Calculated properties

HSE06 run on a C dangling bond (backed by three C, a C on a Si site of the top layer) near the interface of SiO2 on the polar faces of 4H-SiC (model 4), 1.1 Å into the 4H-SiC from interface 1, the Si face, (0001), of 4H-SiC against SiO2 (remark: one site in one model; this method failed its lab check) finished: Fermi level above the 4H-SiC VBM at which charge states +1 and 0 have equal formation energy = 1.48 eV